Formula  Space group  Theory  Electron effective mass m* [mₑ]
C2H9AsN4O4S  No. 2  r2SCAN+rVV10  5.10
C14H32N2O8P2  No. 2  r2SCAN+rVV10  3.20
Ga4HgMnS8  No. 81  r²SCAN  0.29
SrBi2SnO6  R3  r²SCAN  1.20